DFT results

With LAK on r2SCAN geometries, we obtain for a Ga atom (bonded to 4 O; 3.51 Å from the defect) at interstitial H (charge -1; as a hydroxyl; nearest metals Zn at 2.3 Å, In at 2.4 Å, In at 2.5 Å, In at 3.0 Å and In at 3.2 Å) in amorphous In-Ga-Zn oxide (In:Ga:Zn = 3:1:1) (remark: such values missed their lab check; a learned potential made the glass; it may ionize in a larger cell; metals trap two of the electrons, and in HSE06 such forms are almost never as stable as charge +1) a ⁷¹Ga C_Q of 26.8 MHz.
Calculations on a W substitutional on Bi in BiSbTe3 in P2/m, no. 10 (atomically ordered alloy) with DD-RSH-CAM (remark: this method missed its lab check) yield an only stable charge state of 0.00 e.
With r2SCAN+rVV10 on rescaled PBEsol geometries, we obtain for adsorbed atomic Cl on the (111) surface of Rh in Fm-3m (unreconstructed, with the B step (close-packed, with a triangular microfacet), on the vicinal (332) surface with terraces 12.3 Å wide, one Cl per 8.0 Å of step, with Cl at the step, bonded to 2 Rh of the step's edge) (remark: not checked against measurements; run without spin, though the metal is nearly magnetic) an E − E(most stable terrace site) of -0.18 eV.
Calculations on the reaction Ir(EtCp)(chd)* → Ir(chd)* + (EtCp)* on Ir(211) precovered with 7.7 NH per nm² (1.82 nm² cell, chd: 1,3-cyclohexadiene) with harmonic transition-state theory on rev-vdW-DF2 (remark: this method missed its lab check on clean surfaces' barriers; may be too fast, as any rise to the separated fragments isn't counted) yield a decadic logarithm of the reactive sticking coefficient at 300 °C in the absence of blocking by the layer of 0.0.
Calculations on an O atom (bonded to 2 In and 2 Zn; 3.12 Å from the defect) at an O vacancy (charge 0; the missing O was bonded to 2 In and 2 Zn; nearest metals In at 1.4 Å, Zn at 1.7 Å, In at 2.6 Å, Zn at 2.7 Å and Zn at 3.0 Å) in amorphous ternary oxide containing indium and zinc in a mole ratio of 1 to 1 with HSE06 on r2SCAN geometries (remark: such values missed their lab check; a learned potential made the glass; it may ionize in a larger cell) yield a ¹⁷O quadrupolar coupling constant C_Q of -2.06 MHz.
With PBE0-D3(BJ)//ωB97X-D3(BJ), we obtain for the gas-phase oxidative-addition pathway from IrH(CO)3 + HI to IrH2I(CO)3 (remark: the same calculation in ωB97M-V missed its lab check on transition metals' reaction enthalpies; the path may end in a higher isomer of the product) a ΔH of reaction at 298 K of -134.3 kJ/mol.
With r2SCAN+rVV10, we obtain for the reaction CCTBA → CO* + C11H10Co2O5* (dissociative adsorption) on clean tungsten (110) surface (cell cross-section 1.13 nm² parallel to the surface) (remark: the saddle may be that of another motion) a d(Co–C) at the TS (bond cleaved) of 2.91 angstrom and a lower bound on the imaginary frequency of the transition state of 33 cm-1.
With HSE06 hybrid DFT, we obtain for a Ga substitutional on Hf adjacent to a Ga substitutional on Hf in ZrHfO4 in Pc, no. 7 (polar orthorhombic phase, Hf and Zr in alternate (001) planes, charge -1, spin 1/2, about C1 symmetry, nucleus: Zr with 7 O at 2.03 to 2.29 Å, 2.19 Å from the atom with the most spin) (remark: this charge is never the stable one; the isotropic part lacks core polarization) a ⁹¹Zr anisotropic hyperfine coupling constant b (A∥ = a + 2b) of -0.45 MHz.
With DD-PBE0 on HSE06 geometries, we obtain for a Ge substitutional on La adjacent to a Ge substitutional on La in A-La2O3 (charge -1, spin 1/2, about C1 symmetry, nucleus: La with 7 O at 2.33 to 2.88 Å, 3.81 Å from the atom with the most spin) (remark: this charge is never the stable one; the isotropic part lacks core polarization) an A_iso(¹³⁹La) of 46.2 MHz and a ¹³⁹La dipolar hyperfine term A_dip (A∥ = A_iso + 2A_dip) of 3.03 MHz.
Calculations on a Sn substitutional on Ga adjacent to a Li substitutional on Zn in ZnGaInO4 in P2/m, no. 10 (cation-ordered cell, M = 1 μB at charge +1, M = 0 μB at charge 0) with HISS (remark: this method missed its lab check) yield a trap level Et − Ev (+1/0) of 0.73 eV and a trap depth Ec − Et (+1/0) of 3.31 eV.
Calculations on the aqueous cleavage of the Si-N bond of Si(CH3)2(NH2)-NHSiH3 (a cluster model of SiCN) by H2F3⁻ (3 further explicit waters, etchant at 1 mol/L, associative path) with LC-ωPBE-D3(BJ)/SMD//B3LYP-D4 (remark: this method missed its lab check; the change with temperature is unreliable; probably overstates the barrier, as another protonated group would leave first; ωB97M-V's Si-N barriers are far below those from measured etch rates) yield a log10 of the pseudo-first-order Eyring rate constant per bond in s⁻¹ at 80 °C and 1 mol/L etchant of 6.7.
Calculations on a Si substitutional on Al adjacent to a Si substitutional on Al in sapphire (Al2O3) (charge +1, spin 1/2, about C1 symmetry, nucleus: O with 3 Al at 1.81 to 1.91 Å, 2.29 Å from the atom with the most spin) with PBEsol on HSE06 geometries (remark: this charge is never the stable one) yield a ¹⁷O Fermi contact term of -100 MHz, an anisotropic ¹⁷O hyperfine coupling constant b (A∥ = a + 2b) of -12.2 MHz, an eQV_zz/h at the ¹⁷O nucleus of 2.15 MHz and a Voronoi atomic spin population ρ of 0.091 electrons.
Calculations on a Ga atom (bonded to 5 O; 3.32 Å from the defect) at an O vacancy holding one H (charge -1; as H on metal; the missing O was bonded to 2 In and 1 Ga; nearest metals Ga at 1.7 Å, In at 1.8 Å, In at 2.2 Å, Ga at 3.1 Å and Ga at 3.4 Å) in In-Ga-Zn oxide (amorphous, 3:2:1 metal atomic ratio) with HSE06 on r2SCAN geometries (remark: such values missed their lab check; a learned potential made the glass; it may ionize in a larger cell; metals trap two of the electrons, and in HSE06 such forms are almost never as stable as charge +1) yield a ⁷¹Ga C_Q of 16.5 MHz.
Calculations on a-Al2O3/a-Si3N4 interface with a nearby nitrogen vacancy (1.8 Å from interface 2 on the amorphous Si3N4 side, bonded to 3 Si atoms, EF at the valence-band top of amorphous Si3N4, relative to molecular N2) with r2SCAN meta-GGA (remark: one site in one model; not checked against measurements) yield a ΔHf (q = +3) of 1.25 eV, a ΔHf (q = +2) of 1.88 eV, a ΔHf (q = +1) of 1.83 eV, a ΔHf (q = 0) of 3.94 eV and a ΔHf (q = -1) of 6.29 eV.
Calculations on the aqueous cleavage of the Si-O bond of SiF3-OAl(OH)3⁻ (a cluster model of a silicate of Al) by F⁻ (3 added explicit waters, c(etchant) = 1 mol/L, along the associative path) with ωB97M-V/SMD//B3LYP-D4 (remark: this method missed its lab check; continuum solvation is poor at so high a charge; includes the metal's uptake of water; the metal may hold too few waters; forms with a further bridge, which can be much lower, were left out) yield a ΔE_elec of the reactant complex vs. separated reactants of -44.3 kJ/mol, an electronic energy of TS1 (Si–F bond formation) relative to the isolated reactants of -38.6 kJ/mol, a relative electronic energy of the first intermediate (adduct, separated reactants = 0) of -85.2 kJ/mol, an electronic energy of the second transition state (formation of the Si–O bond) with respect to the isolated reactants of -54.9 kJ/mol, an electronic energy ΔE of intermediate 2 (adduct) referenced to the free reactants of -62.1 kJ/mol and an electronic energy of TS3 (2 H transfers) relative to the separated reactants of -27.3 kJ/mol.
Calculations on the reaction Si3H8* → SiH3SiH2* + SiH3* on Ni-terminated δ-Ni2Si(100) (axes b < a < c) precovered with 5.7 CO per nm² (1.05 nm² cell) with harmonic transition-state theory on r2SCAN+rVV10//rev-vdW-DF2 (remark: the same calculation in rev-vdW-DF2 missed its lab check on clean surfaces' barriers; the barrier may be too high, as the path starts above the reactants' lowest state) yield a decadic logarithm of the reactive sticking coefficient at 300 °C in the absence of blocking by the layer of -0.5.
Calculations on an ordered alloy with As substituting for 1 of 16 Cu atoms in Cu in Fm-3m, no. 225 (neutral Im-3m Cu15As cell, [110] uniaxial tensile loading, all other stresses relaxed to zero) with DFT (PBEsol) (remark: not checked against measurements; earlier instabilities weren't tested) yield a tensile σ_ideal (first true-stress peak) of 4.89 GPa, an ε_eng at peak tensile stress of 7.5 % and a relative change in theoretical tensile strength σth vs. the pure host of -13.8 %.
With r2SCAN+rVV10, we obtain for the reaction Si-CH3 + CH3OH → Si-OCH3 + CH4 of one molecule with one Si-CH3 bond in amorphous Si40C44H60 (SiC:H, [H] = 42 at.%) (one representative site: d(Si–C) = 1.88 Å, attacked Si neighbors 4 C, leaving C neighbors 3 H + 1 Si, ∠Si–C–X = 106°, 108°, 120° from this bond) (remark: the glass is a bond-switching model) a change in zero-point energy on forming the prereaction complex from the gas-phase molecule and the empty glass of 0.11 eV, a zero-point vibrational energy (ZPVE) correction to the saddle-point energy relative to the free molecule and the gas-free glass of -0.04 eV and a ZPE correction to the reaction energy (relative to the free gas and the empty glass, by-product removed to the gas phase) of -0.01 eV.
With TASK, we obtain for a Si vacancy with added H near the interface of nitrided SiO2 on 4H-SiC(11-20) (2.2 Å into the 4H-SiC from interface 1) (remark: one site in one model; the same calculation in HSE06 missed its lab check) a defect level (-1/-2) above EV of 4H-SiC of 1.91 eV and a defect level (-2/-3) above EV of 4H-SiC of 2.49 eV.
With HSE06 ΔSCF on r2SCAN+rVV10 geometries, we obtain for a Cl atom (bonded to Si, and to Ti of the surface; one of 2 alike) of intact adsorbed SiCl4 on hydroxyl-covered anatase TiO2(001) with a terminal OH density of 4.7 × 10¹⁴ cm⁻² (adsorption density 0.78 nm⁻²) (remark: its lab check passed, but had no case like this; the real surface's full reconstruction is left out) a Cl 2p3/2 core ionization energy (relative to the vacuum level of the surface with no adsorbate, calibrated using one experimental peak) of 204.78 eV.
With ωB97X-D3(BJ), we obtain for the transition state of the gas-phase abstraction Cu(P(CH3)3)(acac) + O → Cu(CH3C(O)CHC(CH2)O)(P(CH3)3) + OH (triplet path; acac: acetylacetonate) a length of the C-H bond being cleaved of 1.32 angstrom, a Mayer bond order of the breaking C–H bond of 0.55, a bond-forming O···H distance of 1.24 angstrom and a Mayer bond order of the forming O-H bond of 0.44.
With HSE06 hybrid DFT, we obtain for a Ge substitutional on Zr adjacent to a Ge substitutional on Zr in monoclinic ZrO2 in P21/c, no. 14 (charge -1, spin 1/2, about C1 symmetry, nucleus: O with 1 Ge at 1.87 Å and 2 Zr at 2.09 to 2.11 Å, 1.87 Å from the atom with the most spin) (remark: this charge is never the stable one) a principal component of A(¹⁷O) with the smallest absolute value of -10.3 MHz, an oxygen-17 hyperfine interaction tensor eigenvalue with the middle absolute value of -10.6 MHz, a ¹⁷O principal hyperfine coupling constant (largest in magnitude) of -40.2 MHz and a core-polarization contribution to the ¹⁷O isotropic hyperfine coupling constant of 7.76 MHz.
Calculations on a Zn substitutional on Ga adjacent to a Mn substitutional on Ga in hexagonal GaN (charge 0, spin 3/2, about Cs symmetry, nucleus: N with 1 Mn at 1.81 Å, 2 Ga at 1.97 Å and 1 Zn at 2.13 Å, 1.81 Å from the atom with the most spin) with HSE06 hybrid DFT yield a smallest-magnitude principal value of the ¹⁴N hyperfine tensor of -0.63 MHz, a ¹⁴N A-tensor eigenvalue of intermediate magnitude of -3.66 MHz, a ¹⁴N HFC tensor principal value of greatest magnitude of -9.01 MHz and a core contribution to A_iso(¹⁴N) of 2.50 MHz.
Calculations on gaseous Cr(CO)4(PMe3)⁻ (doublet, anion of: tetracarbonyl(trimethylphosphine)chromium) with ωB97X-D3(BJ) yield a shortest centre–ligand Cr–C bond distance of 1.800 angstrom, a maximum Cr–C distance (central atom to ligand) of 1.860 angstrom, a Cr–P distance of 2.256 angstrom, a smallest C–Cr–C bond angle of 91 degrees, a ∠(C–Cr–C)_max of 155 degrees and a narrowest C–Cr–P angle of 87 degrees.